Relaxed structures from a DFT study of Fe on Si's site at the 90° Shockley partial in Si (Fd-3m)

They can include metastable forms and reference structures, such as a clean host or a free molecule. Learned potentials proposed many of the starting structures, and made any amorphous part.

The defect in the dipole's cell (FeSi575, net moment 2 μB), relaxed in r2SCAN:
576
Lattice="18.8433 -18.9121 -0.0004 21.0148 18.9121 -0.0003 0 0 15.3992" pbc="T T T"
Si 16.442 -13 0.043
Si 23.079 -12.991 0.043
Si 18.66 -12.209 0.036
Si 25.253 -12.157 0.036
Si 11.928 -9.854 0.03
Si 9.707 -5.787 0.046
Si 30.712 5.787 0.045
Si 32.941 6.656 0.047
Si 26.256 9.06 0.001
Si 28.495 9.858 0.032
Si 15.154 12.201 0.005
Si 21.753 12.212 0.034
Si 17.335 13.009 0.03
Si 23.968 13 0.045
Si 21 -16.152 0.098
Si 16.53 -15.362 0.081
Si 7.476 -6.654 0.05
Si 9.697 -3.37 0.066
Si 31.775 -2.857 0.111
Si 5.065 -2.747 0.105
Si 37.866 -0.399 0.146
Si 35.326 2.743 0.088
Si 8.647 2.9 0.127
Si 30.713 3.366 0.066
Si 4.334 3.568 0.099
Si 17.231 15.361 0.083
Si 23.868 15.36 0.086
Si 19.407 16.166 0.085
Si 2.473 0.403 0.186
Si 35.563 0.376 0.172
Si 4.733 -0.392 0.257
Si 31.285 -0.59 0.55
Si 9.091 0.621 0.531
Si 11.363 0.63 1.422
Si 29.045 -0.623 1.5
Si 15.751 -0.394 1.691
Si 24.649 0.414 1.741
Si 26.366 -5.932 1.85
Si 26.425 -3.596 1.82
Si 13.152 -3.473 1.823
Si 19.902 -3.542 1.831
Si 28.635 -2.908 1.802
Si 15.454 -2.74 1.819
Si 22.137 -2.736 1.825
Si 22.4 -0.385 1.777
Si 18.016 0.395 1.755
Si 18.288 2.745 1.815
Si 24.963 2.759 1.838
Si 11.776 2.913 1.782
Si 20.525 3.549 1.83
Si 13.991 3.599 1.8
Si 14.052 5.939 1.838
Si 15.292 -9.841 1.927
Si 21.942 -9.848 1.917
Si 28.52 -9.798 1.866
Si 17.524 -9.056 1.916
Si 24.139 -9.042 1.908
Si 30.74 -6.788 1.862
Si 17.56 -6.693 1.875
Si 24.161 -6.699 1.87
Si 13.087 -5.854 1.878
Si 19.793 -5.901 1.868
Si 27.257 3.505 1.857
Si 20.632 5.908 1.866
Si 27.331 5.879 1.895
Si 16.257 6.712 1.857
Si 22.865 6.701 1.878
Si 9.684 6.798 1.859
Si 16.276 9.059 1.89
Si 22.899 9.064 1.916
Si 11.904 9.809 1.864
Si 25.13 9.85 1.93
Si 18.476 9.856 1.909
Si 18.437 12.21 1.948
Si 17.677 -16.147 2.012
Si 19.878 -15.354 2.012
Si 13.086 -13.02 1.978
Si 19.777 -12.998 1.967
Si 15.313 -12.212 1.964
Si 21.976 -12.202 1.961
Si 10.814 -9.027 1.957
Si 10.829 -6.621 1.959
Si 32.915 -5.974 1.952
Si 6.32 -5.886 1.981
Si 32.856 -3.643 2.014
Si 6.246 -3.513 2.017
Si 34.984 -2.756 2.023
Si 8.467 -2.648 2.027
Si 31.949 2.661 2.03
Si 5.435 2.769 2.034
Si 34.17 3.52 2.01
Si 7.564 3.661 2.039
Si 7.505 5.992 1.967
Si 29.595 6.627 1.961
Si 29.61 9.033 1.959
Si 25.107 12.221 1.964
Si 20.635 13.006 1.96
Si 20.528 15.363 2.003
Si 22.725 16.154 2.015
Si 1.378 -0.401 2.088
Si 38.967 0.402 2.069
Si 34.598 -0.412 2.182
Si 5.804 0.423 2.204
Si 8.085 -0.31 2.389
Si 32.325 0.328 2.391
Si 12.379 -0.302 3.419
Si 28.041 0.317 3.478
Si 25.75 -0.396 3.624
Si 14.676 0.408 3.593
Si 29.649 -3.749 3.744
Si 25.423 -2.74 3.735
Si 12.028 -2.645 3.74
Si 19.083 -0.398 3.695
Si 21.335 0.411 3.707
Si 14.999 2.753 3.719
Si 17.222 3.542 3.742
Si 10.772 3.758 3.734
Si 18.637 -9.843 3.847
Si 25.223 -9.826 3.837
Si 27.42 -9.051 3.793
Si 14.169 -9.049 3.849
Si 20.851 -9.049 3.838
Si 14.2 -6.667 3.808
Si 20.885 -6.691 3.799
Si 27.425 -6.732 3.777
Si 29.644 -6.053 3.775
Si 16.454 -5.902 3.796
Si 23.099 -5.887 3.79
Si 16.555 -3.538 3.751
Si 23.203 -3.531 3.754
Si 18.816 -2.75 3.753
Si 28.395 2.662 3.76
Si 21.606 2.762 3.757
Si 23.865 3.554 3.767
Si 17.323 5.9 3.779
Si 23.969 5.916 3.803
Si 10.778 6.063 3.772
Si 12.998 6.74 3.77
Si 19.54 6.698 3.794
Si 26.221 6.688 3.821
Si 13.002 9.059 3.79
Si 19.571 9.056 3.829
Si 15.199 9.834 3.826
Si 21.786 9.851 3.844
Si 20.998 -16.153 3.944
Si 16.549 -15.35 3.935
Si 16.452 -12.99 3.894
Si 23.078 -12.993 3.892
Si 18.667 -12.203 3.888
Si 25.251 -12.16 3.885
Si 11.93 -9.85 3.882
Si 7.476 -6.655 3.901
Si 9.707 -5.787 3.896
Si 9.697 -3.37 3.917
Si 35.352 2.758 3.947
Si 30.726 3.383 3.923
Si 4.332 3.566 3.947
Si 30.716 5.797 3.899
Si 32.948 6.663 3.899
Si 26.253 9.066 3.855
Si 28.496 9.857 3.885
Si 15.172 12.167 3.867
Si 21.753 12.212 3.879
Si 17.344 13 3.881
Si 23.968 13.001 3.892
Si 17.246 15.352 3.932
Si 23.869 15.361 3.933
Si 19.42 16.162 3.939
Si 31.776 -2.883 3.953
Si 5.065 -2.746 3.952
Si 37.941 -0.394 4.023
Si 2.464 0.401 4.021
Si 8.645 2.897 3.977
Si 4.727 -0.392 4.097
Si 35.687 0.403 4.073
Si 31.331 -0.609 4.379
Si 9.089 0.619 4.381
Si 29.076 -0.614 5.319
Si 11.36 0.629 5.273
Si 15.751 -0.394 5.546
Si 28.65 -2.898 5.644
Si 22.425 -0.385 5.621
Si 18.016 0.397 5.616
Si 24.688 0.407 5.575
Si 11.775 2.911 5.633
Si 28.52 -9.799 5.715
Si 30.74 -6.789 5.708
Si 17.562 -6.691 5.726
Si 24.166 -6.693 5.719
Si 13.087 -5.854 5.729
Si 19.795 -5.899 5.72
Si 26.372 -5.924 5.697
Si 26.436 -3.585 5.663
Si 13.152 -3.472 5.674
Si 19.905 -3.54 5.682
Si 15.454 -2.74 5.671
Si 22.141 -2.734 5.675
Si 18.286 2.748 5.668
Si 24.976 2.754 5.682
Si 27.274 3.49 5.69
Si 13.99 3.599 5.653
Si 20.523 3.551 5.686
Si 14.052 5.938 5.693
Si 20.63 5.91 5.719
Si 27.338 5.869 5.738
Si 16.259 6.702 5.711
Si 22.863 6.702 5.733
Si 9.683 6.797 5.709
Si 16.283 9.045 5.746
Si 11.903 9.808 5.713
Si 13.091 -13.018 5.829
Si 19.783 -12.993 5.819
Si 15.317 -12.21 5.815
Si 21.981 -12.198 5.812
Si 15.295 -9.839 5.778
Si 21.946 -9.844 5.768
Si 17.526 -9.055 5.767
Si 10.815 -9.026 5.809
Si 24.142 -9.037 5.758
Si 10.829 -6.62 5.81
Si 32.922 -5.988 5.796
Si 6.317 -5.883 5.829
Si 7.504 5.991 5.817
Si 29.599 6.624 5.817
Si 29.611 9.032 5.812
Si 22.897 9.066 5.767
Si 18.48 9.849 5.759
Si 25.128 9.853 5.782
Si 18.448 12.202 5.797
Si 25.104 12.224 5.815
Si 20.643 13.001 5.811
Si 17.691 -16.142 5.867
Si 19.888 -15.349 5.865
Si 32.868 -3.659 5.852
Si 6.243 -3.51 5.867
Si 34.995 -2.764 5.865
Si 8.465 -2.647 5.877
Si 1.414 -0.399 5.948
Si 39.026 0.412 5.936
Si 31.961 2.654 5.879
Si 5.431 2.769 5.884
Si 34.18 3.522 5.863
Si 7.562 3.659 5.888
Si 20.541 15.357 5.853
Si 22.735 16.153 5.866
Si 34.636 -0.416 6.023
Si 5.793 0.421 6.052
Si 8.078 -0.309 6.238
Si 32.364 0.318 6.217
Si 12.376 -0.303 7.269
Si 28.075 0.327 7.319
Si 14.67 0.407 7.443
Si 19.104 -0.398 7.548
Si 25.783 -0.392 7.471
Si 27.422 -9.049 7.642
Si 20.89 -6.688 7.649
Si 27.429 -6.729 7.624
Si 29.647 -6.05 7.622
Si 16.456 -5.901 7.647
Si 23.105 -5.883 7.64
Si 29.661 -3.747 7.585
Si 16.558 -3.537 7.603
Si 23.211 -3.526 7.602
Si 18.822 -2.748 7.604
Si 25.434 -2.734 7.58
Si 12.027 -2.645 7.59
Si 21.37 0.407 7.562
Si 28.405 2.667 7.604
Si 14.998 2.751 7.569
Si 21.616 2.76 7.607
Si 17.22 3.542 7.596
Si 23.878 3.545 7.616
Si 10.771 3.76 7.584
Si 17.323 5.899 7.634
Si 10.778 6.066 7.623
Si 12.996 6.747 7.623
Si 19.539 6.7 7.647
Si 12.999 9.07 7.644
Si 16.455 -12.991 7.745
Si 23.08 -12.991 7.744
Si 18.67 -12.202 7.739
Si 25.253 -12.158 7.736
Si 11.93 -9.852 7.733
Si 18.639 -9.842 7.697
Si 25.226 -9.824 7.687
Si 14.169 -9.05 7.699
Si 20.855 -9.047 7.689
Si 7.474 -6.651 7.749
Si 14.2 -6.668 7.659
Si 9.706 -5.785 7.746
Si 23.973 5.91 7.652
Si 26.226 6.679 7.667
Si 19.572 9.058 7.683
Si 26.255 9.06 7.702
Si 15.201 9.831 7.676
Si 21.786 9.852 7.697
Si 28.493 9.863 7.731
Si 15.179 12.163 7.713
Si 21.754 12.212 7.734
Si 17.353 12.992 7.726
Si 23.968 13.002 7.746
Si 21.001 -16.152 7.8
Si 16.553 -15.35 7.787
Si 9.696 -3.369 7.766
Si 31.795 -2.9 7.784
Si 5.066 -2.746 7.806
Si 35.36 2.751 7.796
Si 8.644 2.899 7.827
Si 30.74 3.357 7.783
Si 4.335 3.568 7.8
Si 30.723 5.782 7.753
Si 32.948 6.658 7.75
Si 17.262 15.341 7.771
Si 23.869 15.362 7.788
Si 19.432 16.159 7.784
Si 37.966 -0.395 7.864
Si 2.472 0.403 7.889
Si 35.722 0.4 7.909
Si 4.731 -0.391 7.959
Si 31.397 -0.622 8.207
Si 9.085 0.62 8.23
Si 29.149 -0.608 9.149
Si 11.358 0.629 9.122
Si 15.75 -0.394 9.392
Si 24.754 0.397 9.449
Si 26.38 -5.915 9.544
Si 26.449 -3.578 9.507
Si 13.152 -3.472 9.523
Si 19.912 -3.539 9.532
Si 28.661 -2.877 9.479
Si 15.453 -2.74 9.52
Si 22.153 -2.733 9.527
Si 22.466 -0.387 9.484
Si 18.015 0.396 9.458
Si 18.289 2.746 9.517
Si 24.989 2.75 9.536
Si 11.774 2.911 9.483
Si 27.284 3.484 9.541
Si 13.989 3.598 9.502
Si 20.526 3.551 9.532
Si 14.052 5.938 9.541
Si 15.29 -9.848 9.628
Si 21.949 -9.842 9.619
Si 28.522 -9.79 9.566
Si 17.523 -9.059 9.617
Si 24.146 -9.033 9.608
Si 30.739 -6.763 9.566
Si 17.562 -6.694 9.576
Si 24.174 -6.689 9.569
Si 32.931 -5.997 9.643
Si 13.087 -5.854 9.578
Si 19.797 -5.9 9.569
Si 20.632 5.91 9.568
Si 27.341 5.866 9.587
Si 16.257 6.707 9.564
Si 22.865 6.701 9.58
Si 9.685 6.804 9.561
Si 16.28 9.052 9.602
Si 22.898 9.065 9.617
Si 11.901 9.826 9.569
Si 18.478 9.853 9.613
Si 25.13 9.85 9.631
Si 17.686 -16.147 9.722
Si 19.884 -15.351 9.718
Si 13.081 -13.042 9.677
Si 19.782 -12.995 9.671
Si 15.309 -12.224 9.664
Si 21.981 -12.197 9.663
Si 10.815 -9.024 9.657
Si 10.828 -6.619 9.659
Si 6.318 -5.884 9.681
Si 32.882 -3.671 9.685
Si 6.244 -3.511 9.719
Si 35.015 -2.779 9.698
Si 8.465 -2.647 9.728
Si 31.956 2.571 9.746
Si 5.435 2.771 9.736
Si 34.167 3.485 9.713
Si 7.565 3.664 9.74
Si 7.507 5.996 9.668
Si 29.596 6.637 9.654
Si 29.609 9.04 9.655
Si 18.443 12.206 9.653
Si 25.106 12.221 9.666
Si 20.639 13.003 9.665
Si 20.534 15.359 9.71
Si 22.73 16.154 9.721
Si 1.399 -0.399 9.81
Si 34.681 -0.432 9.842
Si 38.999 0.404 9.806
Si 5.8 0.424 9.908
Si 8.082 -0.309 10.091
Si 32.416 0.189 10.111
Si 12.376 -0.303 11.117
Si 28.242 0.309 11.218
Si 25.879 -0.415 11.346
Si 14.672 0.407 11.29
Si 29.705 -3.617 11.444
Si 16.557 -3.538 11.45
Si 25.458 -2.744 11.439
Si 12.027 -2.645 11.439
Si 19.095 -0.399 11.388
Si 21.355 0.408 11.394
Si 14.998 2.752 11.418
Si 17.221 3.542 11.444
Si 10.772 3.76 11.434
Si 18.636 -9.845 11.547
Si 25.24 -9.804 11.537
Si 14.169 -9.05 11.548
Si 20.853 -9.048 11.538
Si 27.441 -9.015 11.492
Si 14.201 -6.668 11.507
Si 20.891 -6.688 11.498
Si 27.457 -6.683 11.475
Si 29.677 -5.96 11.478
Si 16.455 -5.902 11.495
Si 23.109 -5.883 11.49
Si 23.224 -3.525 11.454
Si 18.82 -2.75 11.45
Si 28.425 2.674 11.457
Si 21.616 2.76 11.453
Si 23.877 3.548 11.46
Si 17.324 5.899 11.483
Si 23.973 5.912 11.5
Si 10.778 6.066 11.472
Si 12.997 6.744 11.47
Si 19.539 6.7 11.496
Si 26.227 6.679 11.514
Si 13 9.066 11.489
Si 19.571 9.058 11.534
Si 15.196 9.841 11.532
Si 21.786 9.852 11.546
Si 21.004 -16.148 11.65
Si 16.539 -15.361 11.639
Si 16.445 -13 11.596
Si 23.086 -12.983 11.594
Si 18.662 -12.207 11.589
Si 25.261 -12.143 11.586
Si 11.932 -9.85 11.579
Si 7.476 -6.654 11.6
Si 9.707 -5.786 11.596
Si 9.697 -3.369 11.616
Si 31.864 -2.735 11.559
Si 30.732 3.402 11.6
Si 30.72 5.81 11.584
Si 32.948 6.663 11.594
Si 26.256 9.06 11.551
Si 28.495 9.859 11.582
Si 15.167 12.178 11.577
Si 21.753 12.212 11.585
Si 17.344 12.998 11.584
Si 23.968 13.001 11.596
Si 17.241 15.347 11.633
Si 23.868 15.36 11.639
Si 19.416 16.159 11.642
Si 5.065 -2.746 11.656
Si 37.922 -0.4 11.741
Si 2.473 0.405 11.74
Si 35.341 2.732 11.651
Si 8.646 2.899 11.677
Si 4.339 3.574 11.65
Fe 30.96 -0.601 11.831
Si 4.732 -0.391 11.808
Si 35.649 0.372 11.797
Si 9.089 0.62 12.081
Si 11.361 0.63 12.972
Si 15.75 -0.395 13.24
Si 29.101 -0.541 13.272
Si 22.441 -0.388 13.306
Si 18.014 0.396 13.304
Si 24.716 0.4 13.255
Si 11.776 2.912 13.332
Si 28.522 -9.789 13.413
Si 30.734 -6.768 13.403
Si 17.558 -6.698 13.425
Si 24.174 -6.687 13.42
Si 13.087 -5.854 13.427
Si 19.793 -5.903 13.417
Si 26.382 -5.914 13.402
Si 26.46 -3.576 13.377
Si 13.152 -3.473 13.372
Si 19.907 -3.542 13.378
Si 28.673 -2.851 13.383
Si 15.453 -2.74 13.368
Si 22.146 -2.735 13.37
Si 18.288 2.746 13.365
Si 24.982 2.749 13.378
Si 27.279 3.486 13.387
Si 13.991 3.598 13.351
Si 20.525 3.55 13.379
Si 14.052 5.938 13.39
Si 20.632 5.91 13.416
Si 27.34 5.866 13.434
Si 16.258 6.707 13.413
Si 22.865 6.701 13.428
Si 9.685 6.805 13.407
Si 11.902 9.824 13.407
Si 13.063 -13.052 13.525
Si 19.781 -12.995 13.518
Si 15.295 -12.232 13.513
Si 21.98 -12.197 13.511
Si 15.284 -9.854 13.477
Si 21.948 -9.842 13.467
Si 17.518 -9.064 13.466
Si 10.815 -9.027 13.506
Si 24.146 -9.032 13.458
Si 10.829 -6.621 13.508
Si 6.319 -5.885 13.53
Si 32.896 -5.93 13.481
Si 32.833 -3.574 13.53
Si 31.883 2.599 13.547
Si 7.507 5.996 13.516
Si 29.598 6.628 13.507
Si 29.61 9.033 13.508
Si 16.279 9.053 13.451
Si 22.899 9.065 13.466
Si 18.477 9.854 13.463
Si 25.13 9.85 13.48
Si 18.44 12.208 13.504
Si 25.106 12.221 13.515
Si 20.638 13.003 13.515
Si 17.684 -16.147 13.569
Si 19.883 -15.351 13.565
Si 6.245 -3.512 13.568
Si 34.983 -2.752 13.56
Si 8.466 -2.647 13.578
Si 5.436 2.771 13.585
Si 34.129 3.472 13.555
Si 7.565 3.664 13.589
Si 20.53 15.358 13.559
Si 22.727 16.153 13.57
Si 1.398 -0.4 13.658
Si 34.421 -0.445 13.667
Si 38.999 0.405 13.651
Si 31.974 0.189 13.781
Si 5.801 0.423 13.757
Si 8.083 -0.309 13.94
Si 12.378 -0.303 14.967
Si 14.673 0.407 15.14
Si 27.956 0.358 15.116
Si 19.095 -0.399 15.234
Si 25.702 -0.397 15.202
Si 21.355 0.408 15.238
Si 27.423 -9.048 15.343
Si 20.884 -6.693 15.347
Si 27.429 -6.729 15.329
Si 29.647 -6.052 15.328
Si 16.454 -5.903 15.344
Si 23.099 -5.889 15.339
Si 29.66 -3.749 15.309
Si 16.557 -3.539 15.299
Si 23.202 -3.533 15.303
Si 18.82 -2.75 15.298
Si 25.422 -2.746 15.288
Si 12.028 -2.645 15.289
Si 28.373 2.686 15.332
Si 14.999 2.751 15.267
Si 21.613 2.76 15.3
Si 17.222 3.54 15.293
Si 23.874 3.548 15.307
Si 10.773 3.762 15.282
Si 17.324 5.898 15.331
Si 23.973 5.911 15.348
Si 10.779 6.068 15.32
Si 12.997 6.748 15.317
Si 19.54 6.699 15.345
Si 12.999 9.071 15.335
Si 18.633 -9.848 15.395
Si 25.226 -9.824 15.387
Si 14.166 -9.052 15.397
Si 20.849 -9.052 15.386
Si 14.199 -6.67 15.356
Si 26.226 6.679 15.364
Si 19.571 9.058 15.382
Si 15.19 9.859 15.368
Si 21.786 9.852 15.395
